monoclinic manganese zinc selenide (MnZnSe$_2$) in C2/m, no. 12, +2% biaxial strain in the (001) plane | DFT (PBEsol) | largest atomic spin magnetic moment 4.002 μ_B | strain energy E$_s$ 5.065 meV/atom | mean in-plane stress σ$_∥$ (positive = tensile) 2.302 GPa
zinc-blende boron phosphide in F-43m, no. 216, +0.75% biaxial strain in the (001) plane | DFT (PBEsol) | minimum optical phonon frequency ω$_{min}$ at the Γ point (imaginary modes negative) 817.0 cm-1
FePt2Ni in P4/mmm, -1% uniaxial strain along [001] | DFT (PBE) | average DOS within approximately ±0.2 eV of the Fermi level 0.768 states/eV per atom | average band velocity magnitude at E$_F$ 3.769 10⁵ m/s | spin polarization near the Fermi level -53.56 % | largest atomic spin magnetic moment 3.114 μ_B
AlB2-type TiB2 in P6/mmm | RPBE | average DOS within approximately ±0.2 eV of the Fermi level 0.133 states/eV per atom